First-principles data

A (112̄0)-oriented surface of Al₂NP (R3m) (8.6 Å slab) was studied in rSCAN, where its electron affinity equals 4.24 eV.
Within PBEsol+D3(BJ), a (001) film of RbF (about 11 Å thick, with Ag for the outermost Rb) is found to have an electron affinity of 4.46 eV.
Within GGA-PBE, a (100)-oriented surface of Ga₃As₂Sb (I4̄m2) (10.3 Å slab) is found to have an electron affinity of 4.05 eV.
A (101̄1)-oriented surface of akimotoite (MgSiO₃) (7.9 Å slab) was studied in PBE0@PBE, where its electron affinity equals 1.73 eV.
Within LAK, a (001)-oriented surface of Sc₂AlN₃ (C2/m) (17.7 Å slab) is found to have an electron affinity of 2.58 eV.
Within GGA-PBEsol, the (0001) surface of alpha-quartz GeO2 (P3121) (7.5 Å film) is found to have an electron affinity of 5.20 eV.
A freestanding sheet of HfTiS₄ (P2/m) (2 monolayers) was studied in HSE06, where its electron affinity equals 5.46 eV.
Measurements on SiO2 (amorphous) find an electron affinity of 0.9 eV (300 K, approximate). Within r²SCAN, a (0001)-oriented surface of alpha-quartz SiO₂ (9.1 Å slab) is found to have an electron affinity of 4.52 eV.